Simulation summary

Crystal, Space group, System, Functional, Remark, Result
diamond cubic silicon, Fd3̄m, "defect pair of copper at an interstitial site and substitutional zinc (Cuᵢ–Zn_Si), charge +1, spin 1, about C3v symmetry, nucleus: Si with 4 Si at 2.35 to 2.37 Å, 2.35 Å from the atom with the most spin, mean of 6 alike", r²SCAN on HSE06 geometries, the ground state is unsure; probably depends on the cell's size, atomic spin population (Voronoi partitioning) 0.027 electrons
low quartz (silica), -, "arsenic replacing silicon (As_Si), charge 0, spin 1/2, about C2 symmetry, nucleus: Si with 4 O at 1.61 to 1.62 Å, 4.73 Å from the atom with the most spin, mean of 2 alike", PBEsol on HSE06 geometries, this charge is never the stable one, atomic spin population (Voronoi partitioning) 0.000 electrons
beta-silicon nitride, -, "titanium replacing silicon (Ti_Si), charge -2, spin 1, about Cs symmetry, nucleus: Si with 4 N at 1.64 to 1.74 Å, 3.17 Å from the atom with the most spin", PBEsol on HSE06 geometries, -, atomic spin population (Voronoi partitioning) 0.013 electrons
monoclinic ZrO2, P21/c, "F on O's site, charge 0, spin 1/2, on the O site with 3 Zr at a mean 2.09 Å, about C1 symmetry, nucleus: Zr with 7 O at 2.08 to 2.27 Å, 3.25 Å from the atom with the most spin", PBEsol on HSE06 geometries, -, atomic spin population (Voronoi partitioning) 0.137 electrons
4H-silicon carbide, -, "defect pair of a vacant silicon site and chlorine replacing carbon (Vac_Si–Cl_C), 4H polytype, charge 0, spin 1/2, on the hexagonal site of C and the quasi-cubic site of Si, about C1 symmetry, nucleus: Si with 4 C at 1.84 to 1.90 Å, 1.84 Å from the atom with the most spin, the lower in isotropic coupling's size of 2 such", r²SCAN on HSE06 geometries, -, atomic spin population (Voronoi partitioning) 0.010 electrons
disilicon dinitride oxide, Cmc2₁, "iron replacing silicon (Fe_Si), charge 0, spin 2, about C1 symmetry, nucleus: Fe with 1 O at 1.77 Å and 3 N at 1.81 to 1.88 Å, part of the defect and with the most spin", PBEsol on HSE06 geometries, -, atomic spin population (Voronoi partitioning) 3.075 electrons
monoclinic HfO2, P21/c, "Ti on Hf's site, charge +1, spin 1/2, about C1 symmetry, nucleus: Hf with 7 O at 2.03 to 2.23 Å, 2.23 Å from the atom with the most spin", PBEsol on HSE06 geometries, -, atomic spin population (Voronoi partitioning) -0.009 electrons
zinc-blende GaP, F-43m, "vacancy of P, charge -2, spin 1/2, about C2 symmetry, nucleus: Ga with 3 P at 2.41 to 2.57 Å and 1 Ga at 2.84 Å, with the most spin, mean of 2 alike", HSE, this charge is never the stable one, atomic spin population (Voronoi partitioning) 0.161 electrons; s-orbital spin population in the atom's PAW sphere 0.093 electrons; PAW-sphere p spin population of the atom 0.042 electrons; d-orbital spin population in the atom's PAW sphere 0.004 electrons
zircon-type hafnium silicate, -, "vacant silicon site (Vac_Si), charge -3, spin 1/2, about Cs symmetry, nucleus: Hf with 8 O at 1.97 to 2.42 Å, 2.13 Å from the atom with the most spin", HSE, this charge is never the stable one, atomic spin population (Voronoi partitioning) -0.006 electrons; d-orbital spin population in the atom's PAW sphere -0.007 electrons
wurtzite aluminum nitride, P6₃mc, "oxygen at an interstitial site (Oᵢ), charge -1, spin 1/2, about Cs symmetry, nucleus: Al with 4 N at 1.77 to 1.91 Å, 1.77 Å from the atom with the most spin", PBEsol on HSE06 geometries, this charge is never the stable one, atomic spin population (Voronoi partitioning) 0.002 electrons
C, Fd-3m, "Al on C's site, charge 0, spin 1/2, about C3v symmetry, nucleus: C with 3 C at 1.49 to 1.50 Å and 1 Al at 1.84 Å, with the most spin", r²SCAN on HSE06 geometries, -, atomic spin population (Voronoi partitioning) 0.268 electrons
zinc-blende Si₀.₅Ge₀.₅, -, "germanium self-interstitial (Geᵢ), an ordered alloy, charge +1, spin 1/2, about Cs symmetry, nucleus: Ge with 4 Si at 2.40 to 2.43 Å, 3.18 Å from the atom with the most spin, mean of 2 alike", HSE, this charge is never the stable one, atomic spin population (Voronoi partitioning) 0.017 electrons; s-orbital spin population in the atom's PAW sphere 0.004 electrons; PAW-sphere p spin population of the atom 0.003 electrons; d-orbital spin population in the atom's PAW sphere 0.002 electrons
zinc-blende indium phosphide, -, "vacant phosphorus site (Vac_P), charge +2, spin 1/2, about C3v symmetry, nucleus: P with 4 In at 2.55 to 2.56 Å, 6.27 Å from the atom with the most spin, mean of 6 alike", DD-PBE0 on HSE06 geometries, this charge is never the stable one, atomic spin population (Voronoi partitioning) 0.004 electrons